{"formula": "α-quartz SiO2", "sg": "P3221", "case": "Ge on Si's site next to N on O's site, charge 0, C1 symmetry, atom: the defect's N, with 1 Si and 1 Ge as neighbours", "xc": "r2SCAN", "bond angle Si-N-Ge [degrees]": 129}